DFT results

crystal; space group; case; functional; surface formation energy [J m⁻²]
monoclinic MnSb2S4; C2/m; (10-2) surface, ending in S over S, S and Sb; r²SCAN+rVV10; 0.42
SrCaMo2O8; I-4m2; (100) surface, ending in 2 O over SrCaMo2O4; r2SCAN meta-GGA; 0.36
CsAl(NH2)4; P4/n, tetragonal; (100) facet, top layer H, then NH; r²SCAN+rVV10; 0.20
CrB-type strontium monogermanide; -; (110) facet, top layer Sr, then Ge; r2SCAN meta-GGA; 0.94